First-principles data

Crystal & Space group & System & Theory & Calculated band gap [eV] \\
\hline
AlScYN$_3$ & P3m1, #156 & under uniaxial strain of +1.6% in the [1$\bar{1}$00] direction & LC-ωPBE & 6.17 \\